[r2SCAN] CaMg15 in P-6m2: colour CIELAB (L*) = 96, colour CIELAB (a*) = 0.00, colour CIELAB (b*) = 1, colour CIELAB (C*) = 1
[r2SCAN] AgCu2Mg6 in Immm: colour CIELAB (L*) = 93, colour CIELAB (a*) = 0.00, colour CIELAB (b*) = 1, colour CIELAB (C*) = 1
[r2SCAN] Sc4Ru3Ir in I4/mmm: colour CIELAB (L*) = 70, colour CIELAB (a*) = -4, colour CIELAB (b*) = 1, colour CIELAB (C*) = 4
[r2SCAN] Be13Ce in Fm-3c: colour CIELAB (L*) = 74, colour CIELAB (a*) = 1, colour CIELAB (b*) = -3, colour CIELAB (C*) = 3